| Compound | Space group | System | Functional | Result |
|---|---|---|---|---|
| La2ScInN | No. 123 | - | HISS | DOS near EF (about ±0.4 eV) 0.589 states/eV per atom; highest Gamma-point phonon wavenumber of the calculated cell 542.1 cm⁻¹ |
| Ti4Bi2Sb5As | No. 38 | under biaxial strain of +2.4% in the (010) plane, other dimensions fixed | r²SCAN+D3(BJ)-ATM | DOS near EF (about ±0.4 eV) 0.415 states/eV per atom; strain energy per atom 16.23 meV per atom; average in-plane stress (tensile positive) 4.839 GPa |
| HfSc3Ta4Ga4 | No. 107 | under uniaxial strain of -4.5% in the [100] direction, other dimensions fixed | DFT (LDA) | DOS near EF (about ±0.4 eV) 0.780 states/eV per atom |
| niobium disilicide | No. 11 | - | DFT-HSE06 | DOS near EF (about ±0.4 eV) 0.303 states/eV per atom |
| LaLuScCu3 | No. 139 | - | DFT-PBEsol | DOS near EF (about ±0.4 eV) 0.803 states/eV per atom |
| InGaAl4N5As | Cm | - | SOGGA11 | DOS near EF (about ±0.4 eV) 0.071 states/eV per atom; Ga2Al4N5As–In2Al4N5As mixing energy (Cm endmembers as reference) -12.70 meV per atom |
| W5TiN6 | No. 156 | - | DFT-PBEsol | DOS near EF (about ±0.4 eV) 0.580 states/eV per atom |
| Cu4SnPbTe6 | No. 8 | - | DFT-r2SCAN | DOS near EF (about ±0.4 eV) 0.351 states/eV per atom; highest Gamma-point phonon wavenumber of the calculated cell 177.6 cm⁻¹; Cu2SnTe3–Cu2PbTe3 mixing energy (Imm2 endmembers as reference) -1.321 meV per atom |
| Cd5AuAg2 | No. 71 | - | MS-PBEl | DOS near EF (about ±0.4 eV) 0.245 states/eV per atom |
| Nb2Co3Rh3 | No. 69 | - | AM05 | DOS near EF (about ±0.4 eV) 0.937 states/eV per atom |
| Zr4PdAg | No. 123 | - | DFT (LDA) | DOS near EF (about ±0.4 eV) 0.671 states/eV per atom |
| rhenium trioxide | No. 123 | - | DFT (LDA) | DOS near EF (about ±0.4 eV) 0.206 states/eV per atom; total energy with respect to the Pm-3m structure -3.40 meV per atom |